DFT results

r2SCAN-D4//PBE0-D3(BJ) predicts that the gas-phase reaction GaCl2(OMe) → GaCl2 + OMe (remark: not checked against measurements) has a bond dissociation enthalpy at 298 K of 330.3 kJ mol⁻¹.

r2SCAN gives a Zn atom (neighbours O at 1.91, 1.94 and 1.98 Å; H at 1.71 Å; nearest metal Zn at 2.87 Å; 1.71 Å from the defect) at interstitial H (charge -1; as H on metal; nearest metals Zn at 1.7 Å, In at 1.9 Å, Zn at 2.7 Å, In at 2.9 Å and Ga at 3.3 Å) in amorphous-phase InGaZnO₄ (remark: such values missed their lab check; a learned potential made the glass; usually not the lowest form at this charge; includes a lasting rearrangement of the glass) a nuclear quadrupole coupling constant C_Q of ⁶⁷Zn of 21.0 MHz and a quadrupolar asymmetry parameter ηQ of 0.80.

optB88-vdW//r2SCAN+rVV10 predicts that the reaction [C6H5S]* + Ru(tmm)(CO)3 → [C6H5S]Ru(tmm)(CO)2* + CO (Ru(tmm)(CO)3 = tricarbonyl(trimethylenemethane)ruthenium) at a full inhibitor layer of benzenethiol (bound by PhSH → C6H5S* + ½ H2; 5.4 per nm²), less one molecule per cell, on bare Cu(111) (1.48 nm² cell) (remark: not checked against measurements; a lower path may exist; from a constrained structure, not a true saddle) has a transition-state energy referenced to the reactants at infinite separation of 4.26 eV and an Ea from the adsorbed state of 4.81 eV.

binary-encounter-Bethe (BEB) theory on Hartree-Fock orbitals with an ωB97M-V threshold predicts that gaseous MoMeCl5 (name: pentachloro(methyl)molybdenum) (remark: not checked against measurements; Hartree-Fock's electronic state may differ from DFT's) has a rate coefficient for ionization by electron impact (Maxwell–Boltzmann distribution, k_BT_e = 2 eV) of 3.4e-16 m³/s, a rate coefficient for ionization by electron impact (Maxwell–Boltzmann distribution, k_BT_e = 3 eV) of 3.4e-15 m³/s, a rate coefficient for ionization by electron impact (Maxwell–Boltzmann distribution, k_BT_e = 5 eV) of 2.5e-14 m³/s and a rate coefficient for ionization by electron impact (Maxwell–Boltzmann distribution, k_BT_e = 10 eV) of 1.4e-13 m³/s.

rev-vdW-DF2//r2SCAN+rVV10 predicts that the reaction CH3* + H* → CH4(g) (recombinative desorption) at the two atoms of one dimer (Ge-CH3 and Ge-H) on otherwise hydrogen-terminated Ge(001) 2x1 surface (2.56 nm² cell) (remark: r2SCAN+rVV10 missed its lab check on barriers) has an activation energy of 2.14 eV and a reverse barrier from the adsorbed products of 1.62 eV.

HSE06 predicts that a vacancy on the gallium sublattice in zinc-blende GaP in F-43m (charge -2, spin 1/2, about C3v symmetry, nucleus: P with 3 Ga at 2.35 to 2.36 Å, with the most spin) has an atomic spin population (Voronoi partitioning) of 0.630 electrons, a s-orbital spin population in the atom's PAW sphere of 0.029 electrons, a p-projected spin magnetization within the atom's PAW sphere of 0.332 electrons and a d contribution to the site's PAW-sphere spin magnetisation of -0.002 electrons.

r2SCAN+rVV10 predicts that wz-AlN:Zn,Ge with 4.17% Zn and 4.17% Ge as percentages of all cation sites (stress-free, one quasi-random Al44Zn2Ge2N48 cell) has a mean Born effective charge of nitrogen at right angles to the c axis of -2.53 e and a mean BEC of N along c of -2.68 e.

harmonic transition-state theory on RPBE//rev-vdW-DF2 predicts that the reaction Rh(EtCp)(cod)* + O* → Rh(cyclo[CH2CH2CHCHCH2CHCHCH])(EtCp)* + OH* on Rh(111) (cod: 1,5-cyclooctadiene) has a log10 of the forward rate coefficient in s⁻¹ per surface site at 200 °C, for unit coverages of the reactants of -4.5, a log10 of the forward rate coefficient in s⁻¹ per surface site at 300 °C, for unit coverages of the reactants of -1.5, a log10 of the forward rate coefficient in s⁻¹ per surface site at 400 °C, for unit coverages of the reactants of 0.6 and a lg(k_rev/s⁻¹) at 300 °C, site-normalised, unit coverages of -1.2.

r2SCAN-D4//ωB97X-D3(BJ) gives the gas-phase dissociative ionization e⁻ + W(CO)2(PH3) → W(CO)(PH3) + CO⁺ + 2 e⁻ (remark: not checked against measurements) a thermodynamic threshold energy at 0 K of 16.84 eV.

harmonic transition-state theory on optB88-vdW//rev-vdW-DF2 predicts that the AlH(CH₃)₂ + TiBr₄ → AlH(CH₃)₂Br + TiBr₃ reaction with all species adsorbed on Al-terminated Al₃Ti(110) (remark: the same calculation in rev-vdW-DF2 missed its lab check on barriers; the program warned about an electronic state) has a log10 of the forward rate coefficient in s⁻¹ per surface site at 200 °C, for unit coverages of the reactants of 10.4, a log10 of the forward rate coefficient in s⁻¹ per surface site at 300 °C, for unit coverages of the reactants of 10.9, a log10 of the forward rate coefficient in s⁻¹ per surface site at 400 °C, for unit coverages of the reactants of 11.2 and a lg(k_rev/s⁻¹) at 300 °C, site-normalised, unit coverages of 11.5.

r2SCAN on r2SCAN+rVV10 geometries predicts that a surface Si atom (bonded to 3 O, and to C of the adsorbate; 1.2 Å below the adsorbate-free surface's top heavy atom) beside reacted C2H4 (inserted into a surface Si-O bond) on surface of dried amorphous SiO₂, with exposed Si atoms under strain and 1.4 free OH per square nanometre (coverage 0.69 per nm²) (remark: one small patch, and a learned potential made the glass; the surface is metastable, as it has a lower form; other products may be lower) has a ground-state partial charge on Si from Bader analysis of 3.10 e and a net Bader charge of the core-ionized silicon atom, core-hole charge included of 2.92 e.

r2SCAN+rVV10 gives Ge-doped m-Hf₀.₅Zr₀.₅O₂ (P21/c), 25 cat% Ge (stress-free, one quasi-random Hf12Zr12Ge8O64 cell) (remark: the monoclinic phase is strongly distorted) a mean Bader charge on Ge atoms of 2.53 e, a mean Bader charge on Hf atoms of 2.72 e, a mean Bader charge on Zr atoms of 2.69 e and a mean Bader charge on O atoms of -1.33 e.

r2SCAN-D4//ωB97X-D3(BJ) predicts that the CuH + Cl channel of gas-phase CuHCl dissociation (remark: not checked against measurements; the double hybrid and the other functionals disagree) has an energy required to break the bond at T = 0 K of 2.68 eV.

scalar-relativistic ωB97M-V predicts that a free pair of neutral boron and gallium atoms (lowest electronic state found, relative to the separate atoms) (remark: not checked against measurements) has an interaction potential at an internuclear distance of 0.8 Å of 67.72 eV, an interaction potential at an internuclear distance of 0.9 Å of 43.56 eV, an interaction potential at an internuclear distance of 1 Å of 28.60 eV, an interaction potential at an internuclear distance of 1.1 Å of 18.81 eV, an interaction potential at an internuclear distance of 1.2 Å of 11.96 eV and an interaction potential at an internuclear distance of 1.3 Å of 7.159 eV.

HISS gives the fluorine-on-oxygen substitutional defect in amorphous indium-gallium-zinc oxide (In:Ga:Zn molar ratio of 3:1:1) (at an O site originally bonded to Zn at 1.91 Å, In at 2.02 Å, In at 2.03 Å, Fermi level at the conduction band minimum, against ½F2 and ½O2) (remark: a learned potential made the glass; not checked against measurements; one site in one model; the ion has left its site, so it's more like an interstitial near a neutral vacancy; includes a lasting rearrangement of the glass) a formation energy of the defect in the -1 charge state of 1.21 eV.

optB88-vdW//r2SCAN+rVV10 gives the reaction O-H* + Mo(PhEt)2 → O-Mo(PhEt)(PhEt·H)* (Mo(PhEt)2 = bis(ethylbenzene)molybdenum) on a-Ta₂O₅ (4.7 OH/nm²) (1.27 nm² cell) (remark: not checked against measurements; one patch of a glass that a learned potential made; the path runs on past a lower product; the slab has a lower form) a reaction energy with the products still adsorbed, referenced to the separated reactants of -1.13 eV.

r2SCAN gives an O atom (bonded to 1 Ga and 3 Zn; 3.26 Å from the defect) at an O vacancy (charge +2; the missing O was bonded to 1 In, 2 Ga and 1 Zn; nearest metals Ga at 1.9 Å, Ga at 2.2 Å, Zn at 2.3 Å, In at 2.7 Å and Ga at 3.0 Å) in amorphous In-Ga-Zn oxide (In:Ga:Zn = 2:3:1) (remark: such values missed their lab check; a learned potential made the glass) a nuclear quadrupole coupling constant C_Q of ¹⁷O of -1.66 MHz and a quadrupolar asymmetry parameter ηQ of 0.28.

ωB97M-V//ωB97X-D3(BJ) predicts that gaseous GeF2Cl2 (name: dichlorodifluorogermane) (remark: not checked against measurements) has an adiabatic IP of 12.08 eV, a vertical electron affinity (VEA) of 0.30 eV, an electron affinity E(optimized neutral) − E(optimized anion) of 1.90 eV and an anion VDE of 3.71 eV.

r2SCAN gives a Zn atom (bonded to 5 O; to 4 O without the defect; 3.87 Å from the defect) at an O vacancy (charge 0; the missing O was bonded to 1 In and 3 Zn; nearest metals In at 1.9 Å, Zn at 2.0 Å, Zn at 2.5 Å, Zn at 2.6 Å and Zn at 3.3 Å) in amorphous In-Zn mixed oxide with a molar In-to-Zn ratio of 1:2 (remark: such values missed their lab check; a learned potential made the glass; the structure isn't a minimum in HSE06; includes a lasting rearrangement of the glass) a nuclear quadrupole coupling constant C_Q of ⁶⁷Zn of 9.7 MHz and a quadrupolar asymmetry parameter ηQ of 0.24.

rev-vdW-DF2 predicts that the reaction TiI4* + SiCl3* → TiI3* + SiCl3I* on Si-terminated TiSi(210) (axes b < c < a) (remark: this method puts whole depositions too far uphill) has an energy change of the surface reaction, each species adsorbed on its own of 1.59 eV.

r2SCAN predicts that the Al_Ru defect at the Σ9 (221)[1-10] symmetric tilt GB in CsCl-type RuAl (3.75 solute atoms per nm²) has a d_min(Al-Ru) of 2.46 Å, a shortest Al-Al contact of 2.56 Å, a Q_Bader of solute Al of 1.40 e and a solute-induced expansion normal to the boundary (relative to the clean boundary) of 0.15 Å.

r2SCAN with HSE06 band edges predicts that a zinc interstitial defect in 2H-AlN (remark: a lower state may be missing) has a highest stable charge state of 2 e and a lowest stable charge state of 0.00 e.

HSE06 on r2SCAN+rVV10 geometries predicts that 2H-WS2 (P63/mmc) with Ta on 3.12% of the W sites (5.7×10²⁰ cm⁻³) (bulk layered crystal, periodic array of neutral dopants, at the undoped r2SCAN+rVV10 lattice, no spin-orbit coupling) (remark: this method missed its lab check) has a conductivity effective mass along c for the undoped host with rigid bands at the same hole concentration of 0.861 m_e and an optical mass m*_opt normal to c (undoped host, rigid bands, same hole concentration) of 0.659 m_e.

HSE06 on r2SCAN+rVV10 geometries gives yttrium-doped ZrO₂ in the polar Pca2_1 phase, Y on 6.25% of cation sites with compensating V_O on 1.56% of O sites ((111) film at -1% biaxial strain, one quasi-random Zr30Y2O63 cell, lowest unconstrained path found for polarization reversal in 32 formula units) a calculated Eg (at the transition state) of 5.23 eV.

transition-state theory on r2SCAN+rVV10 gives the reaction Si-N + HF → Si-F + H-N of one molecule with one Si-N bond in vitreous Si₂N₂O (at one 1.73 Å bond picked for a low transition state, with the attacked Si bonded to 3 O and 1 N, and the leaving N to 3 Si at angles of 116° and 123° to the bond) (remark: not checked against measurements; a learned potential made the glass; other bonds change too; may be several orders of magnitude too high; the highest of 2 saddles; the attacked bond doesn't fully break; no tunnelling or back reaction) a common logarithm of the rate constant in s⁻¹ at T = 25 °C, given a molecule neighboring the bond of 8.1 and a log10 of the reaction rate per bond in s⁻¹ at 25 °C, in equilibrium with the gas at 1 bar of 5.9.

r2SCAN+rVV10//rev-vdW-DF2 gives an adlayer of atomic Si on Si/Ti-terminated C54-TiSi2(131) (axes a < b < c) (1.11 nm² cell) (remark: not checked against measurements) a mean energy of formation per adsorbate from SiH₄(g) and H₂(g) at 17.2 per nm² of -0.12 eV.

ωB97X-D3(BJ) predicts that the gas-phase oxidative addition Ru(CO)3 + SiH2Cl2 → Ru(SiH2Cl)Cl(CO)3 has a ΔS_rxn at 298 K and 1 bar of -170.6 J/(mol K) and a ΔZPE of reaction of 4.8 kJ mol⁻¹.

r2SCAN on HSE06 geometries gives interstitial Ru in monoclinic HfO2 in P21/c (charge -1, spin 1/2, about C1 symmetry) (remark: this charge is never the stable one) a total net spin on hafnium atoms of -0.01 electrons, a total net spin on oxygen atoms of 0.18 electrons and a total net spin on ruthenium atoms of 0.83 electrons.

HISS predicts that the fluorine-on-oxygen substitutional defect in amorphous indium-gallium-zinc oxide (In:Ga:Zn molar ratio of 3:2:1) (mean over sites) (remark: a learned potential made the glass; not checked against measurements) has an energy of reaction of ½F₂ with the oxygen vacancy of charge 0 to give a filled site of charge +1 (Fermi level at the bottom of the conduction band, negative if energetically favourable) of -4.68 eV and an energy of reaction of ½F₂ with the oxygen vacancy of charge +2 to give a filled site of charge +1 (Fermi level at the bottom of the conduction band, negative if energetically favourable) of -5.15 eV.

r2SCAN+rVV10 predicts that lutetium and niobium co-doped HfO₂, monoclinic P21/c polymorph, 12.5% and 12.5% of cation sites respectively (stress-free, one quasi-random Hf24Lu4Nb4O64 cell) (remark: not checked against measurements) has a shortest axis of the pseudocubic unit cell of 5.094 Å, an intermediate axis length of the pseudocubic unit cell of 5.195 Å and a longest pseudocubic lattice constant of 5.259 Å.

ωB97M-V/SMD//B3LYP-D4 predicts that the first transition state in the aqueous cleavage of the Si-O bond of Si(CH3)(OH)2-OSiH3 (a cluster model of a low-k organosilicate) by HF2⁻ (3 further explicit waters, etchant at 1 mol/L, associative path; at this point: Si-F forms and H transfer) has a Si-O WBO (bond to leaving group) of 0.61, a central Si atomic charge (IAO) of 1.80 e, a charge of the departing O atom in the intrinsic atomic orbital basis of -1.04 e and a Wiberg index of the developing Si···F bond of 0.23.

CCSD(T)//ωB97X-D3(BJ) predicts that gaseous GeH3(SMe) (name: (methanethiolato)germane) (remark: not checked against measurements; the ion is at best metastable) has an electron affinity E(optimized neutral) − E(optimized anion) of -0.33 eV and an anion VDE of 1.22 eV.